1. SnAu2BaSe4 (Pban): r²SCAN enthalpy of formation -0.81 eV atom⁻¹
2. TlCu16B15S32 (P-4): r2SCANh enthalpy of formation -0.45 eV atom⁻¹